First-principles data

| formula | space group | case | method | distance from the Ni atom to its nearest neighbour, O (charge +3) [Å] | distance from the Ni atom to its nearest neighbour, O (charge +2) [Å] | distance from the Ni atom to its nearest neighbour, O (charge +1) [Å] | distance from the Ni atom to its nearest neighbour, O (charge -2) [Å] |
|---|---|---|---|---|---|---|---|
| ZrSiO<sub>4</sub> | No. 141 | Ni interstitial defect (Ni<sub>i</sub>) | r²SCAN | 1.83 | 1.94 | 1.90 | 1.97 |